Simulation summary

* diamond-cubic germanium (Fd-3m, #227), Mg_Ge, at the measured lattice, charge -1, spin 1/2, about Cs symmetry, nucleus: Ge with 4 Ge at 2.45 Å, 3.88 Å from the atom with the most spin, mean of 2 alike: PBEsol on HSE06 geometries (remark: not fully relaxed; probably depends on the cell's size; sensitive to the k-mesh; the isotropic part lacks core polarization) a_iso(⁷³Ge) -2.50 MHz, ⁷³Ge axial hyperfine parameter b (defined by A∥ = a + 2b) -1.62 MHz